| Formula | Space group | Case | Method | Remark | Surface energy [J/m^2] |
|---|---|---|---|---|---|
| Ba₂Sr₂MnFeTaWO₁₂ (111) | P4̄ | - | r²SCAN | - | 1.14 |
| Ti₂Cu₃Al (202̄3) | P6₃/mmc | - | r²SCAN | - | 2.08 |
| ScSiO₂N (112) | Pna2₁ | - | r²SCAN | perhaps lowered by a distortion | 1.17 |
| CoPd₅SiB (100) | Pmc2₁ | - | r²SCAN | - | 1.69 |
| Cu₃GaTe₄ (112) | I4̄2m | - | r²SCAN+rVV10 | - | 0.61 |
| ZrCo3 | R-3m | (10-17) surface | r²SCAN | - | 2.42 |
| ZrNb₂Fe₄Co (022̄1) | R3m | - | r²SCAN | - | 2.48 |
| Mn₂CoBe (310) | P4₂/mnm | - | r²SCAN | - | 2.17 |
| Mg₂Mn₂C₃ (311̄) | C2/m | - | r²SCAN | - | 1.29 |
| Fe₆TeO₁₂ (31̄2̄1) | R3̄ | - | r²SCAN | perhaps lowered by a distortion | 1.02 |
| BaSrGe4 | P-3m1 | (10-12) surface | r²SCAN | - | 0.62 |
| Mn₅O₈ (001) | C2/m | - | r²SCAN | may be polar | 1.12 |
| Ti₃MnFe₂N (111) | F4̄3m | alternate slab termination | r²SCAN | - | 2.15 |
| PbTi₁₁N₁₁ (001) | P4/nmm | - | r²SCAN | - | 0.35 |
| Ti3Mn3Sn2 | Pn-3m | (100) surface | r²SCAN | - | 1.45 |
| alpha-MoSi2 | I4/mmm | (103) surface | GGA-PBEsol | - | 2.55 |
| Hf₃VPd₄Sn₄ (310) | P4̄3m | - | r²SCAN | - | 1.70 |
| FrRb₂As (111) | Fm3̄m | - | r²SCAN | may be polar | 0.24 |
| Gd₂CrNiSi₄ (010) | Pmmn | - | r²SCAN | - | 1.49 |
| Ru₂MnAl (100) | Fm3̄m | - | r²SCAN | - | 2.75 |
| RhBi₂ (010) | P2₁/c | - | r²SCAN+rVV10 | - | 1.02 |
| MnFeB | P63mc | (21-30) surface, no spin | GGA-PBEsol | - | 3.57 |
| V₃W₂C₃ (001) | I4/mmm | - | GGA-PBEsol | - | 2.14 |
| Bi2FeMoO7 | P41 | (001) surface | r²SCAN+rVV10 | - | 0.82 |